DFT results

According to DFT-PBEsol, Ga₂Ni₂ScLa (space group P-3m1, trigonal) has a DOS near EF (about ±0.4 eV) of 0.779 states/eV per atom. According to DFT (r2SCAN), an Ag substitutional on Mg (Ag(Mg)) in Zn₂MgBa (space group R-3m, rhombohedral) (x_Ag = 25%) has a unit cell dimension a of 4.610 Å, a length of lattice vector c of 17.76 Å, a ⟨d⟩ from the doped site to its 6 NNs of 2.641 Å and a relative change in volume per atom of -1.771 %. According to hybrid DFT (HSE06), a (11-20) film of In4P3Sb (about 11 Å thick ({110} on the underlying cubic axes), with As for the outermost Sb) has a computed bandgap of 1.32 eV. According to DFT (r2SCAN), the (100) surface of Ti3Co (space group Imm2) (8.6 Å film) has a computed bandgap of 0.00 eV. When bulk Ti3Co (phase not stated) is measured, the band gap is 0 eV (a metal, no gap).